r2SCAN+rVV10 run on bare Si(100), with buckled dimers (p(2×2)), Ta atom (in C8H24N4Ta; bonded to 4 N, and to Si of the surface) of reacted Ta(NMe2)5 (split into C6H18N3Ta (on Si) and 2 × C2H6N (on Si)), coverage 0.85 per nm² (remark: other products may be lower) finished: shortest bond length Ta-N = 1.94 Å, longest bond length Ta-N = 2.70 Å, bond length Ta-Si (to the surface) = 2.65 Å, height above the adsorbate-free surface's top heavy atom = 2.3 Å
r2SCAN+rVV10 run on distorted, bare (100) slab of cubic TaN, surface Ta atom (bonded to 5 N, and to Si of the adsorbate; 0.6 Å below the adsorbate-free surface's top heavy atom) beside reacted SiH2Cl2 (split into ClH2Si (on Ta) and Cl (on Ta)), coverage 0.65 per nm² (remark: the thin slab distorts; the surface is metastable, as it has a lower form; other products may be lower) finished: shortest bond length Ta-N = 2.21 Å, longest bond length Ta-N = 2.31 Å, bond length Ta-Si (to the adsorbate) = 2.63 Å